First-principles data

compound & symmetry & system & method & result \\
\hline
B4PAs2Sb & Pmm2 & - & DFT (PBE) & crystallographic density Dx 5.003 g/cm3; average distance from each atom to its closest neighbor 2.045 angstrom; lattice parameter along the a axis 3.434 angstrom; b lattice parameter 6.890 angstrom; unit-cell edge length c 4.852 angstrom; mean distance between the boron site and the 4 closest atoms 2.108 angstrom \\
Ga₃PAs₂ & #36 & - & DFT (PBEsol) & directionally averaged hole effective mass (harmonic mean) 0.147 m₀ \\
GaS & - & 2D sheet, lattice fixed to that of GaSe & DFT (PBEsol) & IP 6.08 eV \\
olivine LiMnPO₄ & - & - & PBE+U & magnetization M 0.71 μB per atom \\
ordered Hf₀.₅Ti₀.₅O₂ & #123 & - & GLLB-SC & calculated direct band gap 3.198 eV \\
TiNbN₂ & #10 & ε_biax = +0.8% in the (001) plane & DFT (LDA) & maximum first-shell bond length around titanium 2.156 angstrom; lattice strain perpendicular to the (001) planes -0.759 % \\
WMo₂ReS₈ & #156 & ε_biax = +1.5% in the (0001) plane & PBE+D3(BJ) & N(E) within ~0.4 eV of EF 0.268 states/eV per atom; spin polarization near the Fermi level 16.17 %; highest spin moment of any atom 0.353 Bohr magnetons; elastic strain energy 3.911 meV/atom; mean biaxial stress (tension positive) 2.942 GPa \\
As₂Se₃ & - & 2D sheet & PBEsol+D3 & calculated direct band gap 1.629 eV \\